Calculated properties

triclinic As5P3 in P1, P1 order with 75% unlike pairs
functional: RPA@r²SCAN
ΔEf: 0.03 eV/atom

tetragonal K2GeI4 in I4/mmm
functional: DFT (r2SCAN)
ΔEf: -1.19 eV/atom

orthorhombic Sc3Hf2TaCo6 in Cmmm
functional: r²SCAN+rVV10
ΔEf: -0.37 eV/atom

Co2Rh3NiAl6 in Pm
functional: DFT (PBEsol)
ΔEf: -0.84 eV/atom